First-principles data

Within HSE06, on the structure from r²SCAN, of the electrons alone, at long wavelengths, fresnoite-type K2V3O8 is found to have an optical refractive index of 1.780 and an optical birefringence of 0.223.

Y15GaGe16O56 (space group Cm) was studied in r²SCAN, of the electrons alone, at long wavelengths, where its optical refractive index equals 2.015 and its optical birefringence equals 0.004.